Simulation summary

Within transition-state theory on optB88-vdW//r2SCAN+rVV10, the reaction [C5H7O2]* + HfCp(OMe)3 → OMe* + [C5H7O2]Hf(C5H5)(OMe)2* (HfCp(OMe)3 = (cyclopentadienyl)trimethoxohafnium) at a full inhibitor layer of acetylacetone (enol) (bound by Hacac → C5H7O2* + ½ H2; 2.7 per nm²) on bare Cu(111) surface (lateral cell area 1.48 nm², under 10 Pa of gas) (remark: not checked against measurements; a higher saddle may lie on the way; an unconfirmed saddle; with estimated vibrations) is found to have an Arrhenius Ea of the reaction from the adsorbed state at 250 °C of 0.91 eV, a log10 of the rate constant from the adsorbed state in s⁻¹ at 250 °C of 1.8 and a log10 of the forward turnover frequency in s⁻¹ at 250 °C, neglecting the reverse reaction of -5.7.

Within transition-state theory on ωB97M-V//r2SCAN+rVV10, the reaction O-H* + Ru(tmm)(CO)3 → O-Ru(CO)3(tmm·H)* (Ru(tmm)(CO)3 = tricarbonyl(trimethylenemethane)ruthenium) at a full inhibitor layer of (dimethylamino)trimethylsilane (bound by SiMe3(NMe2) → SiC3H9* + C2H6N*; 0.7 per nm²) on dried amorphous SiO2, with strained, exposed Si and 1.4 free OH per nm² (1.45 nm² cell, gas at 10 Pa) (remark: not checked against measurements; one patch of a glass that a learned potential made; the slab has a lower form; with estimated vibrations) is found to have an Arrhenius Ea of the reaction from the adsorbed state at 250 °C of 1.35 eV, a log10 of the rate constant from the adsorbed state in s⁻¹ at 250 °C of -0.4, a log10(k_rev/s⁻¹) at 250 °C of -0.6 and a log10 of the forward turnover frequency in s⁻¹ at 250 °C, neglecting the reverse reaction of -7.1.

Within transition-state theory on rev-vdW-DF2//r2SCAN+rVV10, the reaction O-H* + Ru(tmm)(CO)3 → O-Ru(CO)3(tmm·H)* (Ru(tmm)(CO)3 = tricarbonyl(trimethylenemethane)ruthenium) at a full inhibitor layer of aniline (bound by aniline + OH* → C6H6N* + H2O; 2.7 per nm²), less one molecule per cell, on amorphous MoO₃ with an OH density of 4.1 nm⁻², as a model of native Mo oxide (lateral cell area 1.46 nm², under 10 Pa of gas) (remark: not checked against measurements; from a constrained structure, not a true saddle; one patch of a glass that a learned potential made; with estimated vibrations) is found to have an Arrhenius Ea of the reaction from the adsorbed state at 250 °C of 1.02 eV, a log10 of the rate constant from the adsorbed state in s⁻¹ at 250 °C of 3.4 and a log10 of the forward turnover frequency in s⁻¹ at 250 °C, neglecting the reverse reaction of -2.8.

The reaction O-H* + HfCl4 → O-HfCl3* + HCl at a full inhibitor layer of dichlorodimethylsilane (bound by SiMe2Cl2 + H* → SiC2H6Cl* + HCl; 3.3 per nm²), less one molecule per cell, on OH-terminated amorphous HfO₂ (6.7 OH nm⁻²) (lateral cell area 1.19 nm², under 10 Pa of gas) was studied in transition-state theory on optB88-vdW//r2SCAN+rVV10 (remark: not checked against measurements; one patch of a glass that a learned potential made; with estimated vibrations), where its Arrhenius Ea of the reaction from the adsorbed state at 250 °C equals 0.97 eV, its log10 of the rate constant from the adsorbed state in s⁻¹ at 250 °C equals 3.7, its log10(k_rev/s⁻¹) at 250 °C equals 8.6 and its log10 of the reaction probability at 250 °C equals -3.8.

Within transition-state theory on r2SCAN+rVV10, the reaction MoCl5 → MoCl4* + Cl* at a full inhibitor layer of pentanenitrile (bound by BuCN → C5H8N* + ½ H2; 2.8 per nm²), less one molecule per cell, on clean TiN (100) facet (lateral cell area 1.78 nm², under 10 Pa of gas) (remark: not checked against measurements; an unconfirmed saddle; its electronic state is in doubt; with estimated vibrations) is found to have an Arrhenius Ea of the reaction from the adsorbed state at 400 °C of 0.51 eV, a log10 of the forward prefactor in s⁻¹ at 400 °C, with the adsorbed state as the initial state of 13.2, a log10 of the rate constant from the adsorbed state in s⁻¹ at 400 °C of 9.4, a log10(k_rev/s⁻¹) at 400 °C of 8.4 and a log10 of the forward turnover frequency in s⁻¹ at 400 °C, neglecting the reverse reaction of 4.1.

The reaction [C9H21NO3Si]H* + Hf(NMe2)4 → [C9H21NO3Si]Hf(NMe2)3* + HNMe2 (Hf(NMe2)4 = tetrakis(dimethylamido)hafnium) at a full inhibitor layer of (3-aminopropyl)triethoxysilane (bound by APTES → SiC9H22NO3* + H*; 1.7 per nm²) on non-crystalline Si₃N₄ with 4.3 surface NH₂ and 4.3 surface NH per square nanometer (lateral cell area 1.16 nm², under 10 Pa of gas) was studied in transition-state theory on r2SCAN+rVV10 (remark: not checked against measurements; an unconfirmed saddle; its edge-sharing tetrahedra may be unusually reactive; one patch of a glass that a learned potential made; the reference layer relaxed to a lower form; the slab has a lower form; with estimated vibrations), where its Arrhenius Ea of the reaction from the adsorbed state at 250 °C equals 0.72 eV, its log10 of the forward prefactor in s⁻¹ at 250 °C, with the adsorbed state as the initial state equals 13.1, its log10 of the rate constant from the adsorbed state in s⁻¹ at 250 °C equals 6.1, its log10(k_rev/s⁻¹) at 250 °C equals 8.9 and its log10 of the reaction probability at 250 °C equals -10.0.

Within transition-state theory on rev-vdW-DF2//r2SCAN+rVV10, the reaction Ru(C5H5)(CO)2* + H2 → RuH(C5H5)(CO)2* + H* (with that H on an atom that held the fragment) on amorphous TiO2 with 4.1 OH per nm², carrying the product of O-H* + RuCpEt(CO)2 → O-Ru(C5H5)(CO)2* + C2H6 (1.46 nm² cell, gas at 10 Pa) (remark: not checked against measurements; one patch of a glass that a learned potential made) is found to have an Arrhenius Ea of the reaction from the adsorbed state at 250 °C of 1.28 eV, a log10 of the rate constant from the adsorbed state in s⁻¹ at 250 °C of -0.6 and a log10 of the forward turnover frequency in s⁻¹ at 250 °C, neglecting the reverse reaction of -8.7.

Within transition-state theory on optB88-vdW//r2SCAN+rVV10, the reaction MoO2Cl2 → MoO2Cl* + Cl* on Co(0001), with a full layer of H in fcc hollows (0.84 nm² cell, gas at 10 Pa) (remark: r2SCAN+rVV10 missed its lab check on sticking probabilities; an unconfirmed saddle; another reaction may be faster; with estimated vibrations) is found to have an Arrhenius Ea of the reaction from the adsorbed state at 250 °C of 1.55 eV, a log10 of the rate constant from the adsorbed state in s⁻¹ at 250 °C of -2.0, a log10(k_rev/s⁻¹) at 250 °C of 11.2 and a log10 of the forward turnover frequency in s⁻¹ at 250 °C, neglecting the reverse reaction of -10.1.

The reaction [C6H6N]* + MoO2Cl2 → Cl* + [C6H6N]MoO2Cl at a full inhibitor layer of aniline (bound by aniline → C6H6N* + ½ H2; 3.0 per nm²) on bare Rh(111) surface (lateral cell area 0.99 nm², under 10 Pa of gas) was studied in transition-state theory on rev-vdW-DF2//r2SCAN+rVV10 (remark: not checked against measurements; an unconfirmed saddle; its electronic state is in doubt; r2SCAN+rVV10's magnetism here may be an artefact; with estimated vibrations), where its Arrhenius Ea of the reaction from the adsorbed state at 400 °C equals 0.99 eV, its log10 of the rate constant from the adsorbed state in s⁻¹ at 400 °C equals 5.8, its log10(k_rev/s⁻¹) at 400 °C equals 11.8 and its log10 of the reaction probability at 400 °C equals -5.7.

The reaction O-H* + MoO2Cl2 → O-MoO2Cl* + HCl at a full inhibitor layer of acetylacetone (enol) (bound by Hacac + OH* → C5H7O2* + H2O; 3.6 per nm²), less one molecule per cell, on amorphous Al2O3 with 7.2 OH per nm² (1.11 nm² cell, gas at 10 Pa) was studied in transition-state theory on HSE06-D3(BJ)//r2SCAN+rVV10 (remark: not checked against measurements; from a constrained structure, not a true saddle; one patch of a glass that a learned potential made; the slab has a lower form; the top may be a constrained point on the way into the layer; with estimated vibrations), where its Arrhenius Ea of the reaction from the adsorbed state at 400 °C equals 0.21 eV and its log10 of the reaction probability at 400 °C equals -4.3.

Within transition-state theory on rev-vdW-DF2//r2SCAN+rVV10, the reaction C6H9* + H2 → BuCCH + H* at a full inhibitor layer of 1-hexyne (bound by BuCCH → C6H9* + ½ H2; 6.3 per nm²) on bare Ru(0001) surface (lateral cell area 1.57 nm², under 10 Pa of gas) (remark: r2SCAN+rVV10 missed its lab check on layers' densities and losses; a higher saddle may lie on the way; a lower path may exist) is found to have an Arrhenius Ea of the reaction from the adsorbed state at 250 °C of 1.35 eV, a log10 of the rate constant from the adsorbed state in s⁻¹ at 250 °C of -3.3, a log10(k_rev/s⁻¹) at 250 °C of -0.4 and a log10 of the reaction probability at 250 °C of -15.3.

The reaction HfCp(NMe2)3 → C11H22HfN3* + H* (by C-H scission; HfCp(NMe2)3 = (cyclopentadienyl)tris(dimethylamido)hafnium) on bare Pt(111) (1.07 nm² cell, gas at 10 Pa) was studied in transition-state theory on r2SCAN+rVV10 (remark: this method missed its lab check on sticking probabilities; its electronic state is in doubt; with estimated vibrations), where its Arrhenius Ea of the reaction from the adsorbed state at 250 °C equals 0.73 eV, its log10 of the forward prefactor in s⁻¹ at 250 °C, with the adsorbed state as the initial state equals 14.1, its log10 of the rate constant from the adsorbed state in s⁻¹ at 250 °C equals 7.1, its log10(k_rev/s⁻¹) at 250 °C equals 1.9 and its log10 of the reaction probability at 250 °C equals 0.0.

Within transition-state theory on r2SCAN+rVV10, the reaction MoOF4 → MoOF3* + F* at a full inhibitor layer of butanethiol (bound by BuSH → C4H9S* + ½ H2; 6.1 per nm²) on bare W(110) (1.48 nm² cell, gas at 10 Pa) (remark: not checked against measurements; from a constrained structure, not a true saddle; the adsorbed precursor is ionized, so this holds only at about one per cell; the top may be a constrained point on the way into the layer; with estimated vibrations) is found to have an Arrhenius Ea of the reaction from the adsorbed state at 400 °C of 1.56 eV, a log10 of the forward prefactor in s⁻¹ at 400 °C, with the adsorbed state as the initial state of 12.2 and a log10 of the rate constant from the adsorbed state in s⁻¹ at 400 °C of 0.5.

Within transition-state theory on rev-vdW-DF2//r2SCAN+rVV10, the reaction [C6H6N]* + Si(OH)(OtBu)3 → OH* + [C6H6N]Si(OtBu)3* (Si(OH)(OtBu)3 = tris(tert-butoxy)(hydroxy)silane) at a full inhibitor layer of aniline (bound by aniline → C6H6N* + ½ H2; 2.6 per nm²) on bare Mo(110) surface (lateral cell area 1.54 nm², under 10 Pa of gas) (remark: not checked against measurements; with estimated vibrations) is found to have an Arrhenius Ea of the reaction from the adsorbed state at 250 °C of 2.40 eV, a log10 of the rate constant from the adsorbed state in s⁻¹ at 250 °C of -11.0, a log10(k_rev/s⁻¹) at 250 °C of -1.1 and a log10 of the forward turnover frequency in s⁻¹ at 250 °C, neglecting the reverse reaction of -19.5.

Within transition-state theory on rev-vdW-DF2//r2SCAN+rVV10, the reaction O-H* + MoO2Cl2 → O-MoO2Cl* + HCl at a full inhibitor layer of butanethiol (bound by BuSH + OH* → C4H9S* + H2O; 3.0 per nm²) on hydroxylated monoclinic ZrO2(-111), with 4.5 bridging OH per nm² (1.33 nm² cell, gas at 10 Pa) (remark: not checked against measurements; from a constrained structure, not a true saddle; the products lie above the transition state; with estimated vibrations) is found to have an Arrhenius Ea of the reaction from the adsorbed state at 400 °C of 1.14 eV, a log10 of the rate constant from the adsorbed state in s⁻¹ at 400 °C of 4.7 and a log10 of the reaction probability at 400 °C of -0.8.

The reaction SiMe2(NMe2)2 → SiMe2(NMe2)* + NMe2* (SiMe2(NMe2)2 = bis(dimethylamino)dimethylsilane) on bare cubic TaN(100), distorted (1.54 nm² cell, gas at 10 Pa) was studied in transition-state theory on rev-vdW-DF2//r2SCAN+rVV10 (remark: this method missed its lab check on sticking probabilities; a structure isn't fully relaxed; its electronic state is in doubt; the ideal slab's distortion is peculiar to this cell), where its Arrhenius Ea of the reaction from the adsorbed state at 250 °C equals 0.07 eV, its log10 of the rate constant from the adsorbed state in s⁻¹ at 250 °C equals 12.6, its log10(k_rev/s⁻¹) at 250 °C equals 11.6 and its log10 of the forward turnover frequency in s⁻¹ at 250 °C, neglecting the reverse reaction equals 4.3.